[RPA@r²SCAN] ScNiCuAl (F-43m): energy of formation = -0.5 eV per atom
[PET-MAD-S 1.6 (machine-learned potential)] tetragonal K₂TeBr₄ (I4/mmm): energy of formation = -1.4 eV per atom